Computed values

Within r2SCAN meta-GGA, S substituting for Rh at the Σ3 (112)[1-10] symmetric tilt grain boundary in CsCl-type RhAl (substituting on the most compressed Rh site, one solute atom per 0.87 nm²) (remark: not checked against measurements) is found to have a bulk-to-segregation-site energy difference for the solute, substitutional in bulk RhAl as reference (negative = exothermic segregation) of -0.61 eV.